Ag5AlZn2 (Pbam) / r²SCAN / number of electrons in occupied 4d states per Ag atom 9.8 / band center ε_4d − EF of occupied Ag states -5.38 eV / number of electrons in occupied 3d states per Zn atom 10 / band center ε_3d − EF of occupied Zn states -7.83 eV / number of electrons in occupied 3p states per Al atom 3.0 / band center ε_3p − EF of occupied Al states -3.64 eV
F6K2NaNp (P21/c) / r2SCAN+U / number of electrons in occupied 3p states per K atom 6.0 / occupied K 3p band centre relative to the VBM -14.42 eV / number of electrons in occupied 6d states per Np atom 0.9 / occupied Np 6d band centre relative to the VBM -6.20 eV / number of electrons in occupied 5f states per Np atom 4.2 / occupied Np 5f band centre relative to the VBM -0.27 eV
HfMnNi6 (P4/mmm) / r²SCAN / number of electrons in occupied 5d states per Hf atom 3.3 / band center ε_5d − EF of occupied Hf states -3.24 eV / number of electrons in occupied 3d states per Mn atom 5.7 / band center ε_3d − EF of occupied Mn states -2.66 eV / number of electrons in occupied 3d states per Ni atom 8.8 / band center ε_3d − EF of occupied Ni states -2.10 eV
BaPd3Sb2 (C2/m) / r²SCAN / number of electrons in occupied 5p states per Sb atom 3.7 / band center ε_5p − EF of occupied Sb states -3.29 eV
GaNb2V3 (R-3m) / r²SCAN / number of electrons in occupied 4p states per Ga atom 2.5 / band center ε_4p − EF of occupied Ga states -2.85 eV
Gd3O7Ta (Pnma) / r²SCAN / number of electrons in occupied 5d states per Gd atom 1.1 / occupied Gd 5d band centre relative to the VBM -2.48 eV / number of electrons in occupied 4f states per Gd atom 7.1 / occupied Gd 4f band centre relative to the VBM -2.34 eV / number of electrons in occupied 5d states per Ta atom 2.3 / occupied Ta 5d band centre relative to the VBM -4.02 eV
TlCaYCl6 (P-31c) / r2SCAN+rVV10 / number of electrons in occupied 6s states per Tl atom 2.0 / occupied Tl 6s band centre relative to the VBM -2.71 eV / number of electrons in occupied 6p states per Tl atom 0.7 / number of electrons in occupied 4d states per Y atom 1.6 / number of electrons in occupied 3p states per Cl atom 5.5 / occupied Cl 3p band centre relative to the VBM -1.94 eV
I8In3MgNa3 (R-3m) / r2SCAN+rVV10 / number of electrons in occupied 5s states per In atom 2.0 / occupied In 5s band centre relative to the VBM -3.02 eV / number of electrons in occupied 5p states per In atom 1.0 / number of electrons in occupied 5p states per I atom 5.5 / occupied I 5p band centre relative to the VBM -2.40 eV
Al13Mo2 (P-1) / r²SCAN / number of electrons in occupied 4d states per Mo atom 5.8 / band center ε_4d − EF of occupied Mo states -2.11 eV / number of electrons in occupied 3p states per Al atom 2.1 / band center ε_3p − EF of occupied Al states -4.21 eV
AuIn2Rh (P4/mmm) / r²SCAN / number of electrons in occupied 4d states per Rh atom 8.5 / band center ε_4d − EF of occupied Rh states -2.45 eV / number of electrons in occupied 5d states per Au atom 9.6 / band center ε_5d − EF of occupied Au states -5.12 eV / number of electrons in occupied 5s states per In atom 1.0 / band center ε_5s − EF of occupied In states -6.84 eV
Mg2AuBi (P4/mmm) / r²SCAN / number of electrons in occupied 5d states per Au atom 9.8 / band center ε_5d − EF of occupied Au states -5.17 eV / number of electrons in occupied 6s states per Bi atom 1.9 / band center ε_6s − EF of occupied Bi states -11.17 eV / number of electrons in occupied 6p states per Bi atom 3.9 / band center ε_6p − EF of occupied Bi states -3.11 eV
Ba2CaCuF14Ga2 (C2/c) / r2SCAN+U / number of electrons in occupied 5p states per Ba atom 5.9 / occupied Ba 5p band centre relative to the VBM -9.42 eV / number of electrons in occupied 3d states per Cu atom 9.1 / occupied Cu 3d band centre relative to the VBM -2.38 eV / number of electrons in occupied 4s states per Ga atom 0.4 / occupied Ga 4s band centre relative to the VBM -5.85 eV
Al2O12Se4Zn (Pc) / r²SCAN / number of electrons in occupied 2p states per O atom 5.0 / occupied O 2p band centre relative to the VBM -3.07 eV
FeOF3 (P-1) / r2SCAN+U+rVV10 / number of electrons in occupied 3d states per Fe atom 5.5 / occupied Fe 3d band centre relative to the VBM -7.27 eV / number of electrons in occupied 2p states per O atom 3.7 / occupied O 2p band centre relative to the VBM -4.47 eV / number of electrons in occupied 2p states per F atom 5.7 / occupied F 2p band centre relative to the VBM -4.40 eV
CaAcZnGa (F-43m) / r²SCAN / number of electrons in occupied 6d states per Ac atom 2.8 / band center ε_6d − EF of occupied Ac states -2.14 eV / number of electrons in occupied 5f states per Ac atom 0.4 / band center ε_5f − EF of occupied Ac states -1.72 eV / number of electrons in occupied 3d states per Zn atom 10 / band center ε_3d − EF of occupied Zn states -7.42 eV
Cu4PdSb3Sr2 (P-4m2) / r²SCAN / number of electrons in occupied 4d states per Pd atom 9.6 / band center ε_4d − EF of occupied Pd states -2.51 eV / number of electrons in occupied 3d states per Cu atom 9.8 / band center ε_3d − EF of occupied Cu states -3.05 eV / number of electrons in occupied 5s states per Sb atom 1.7 / band center ε_5s − EF of occupied Sb states -9.81 eV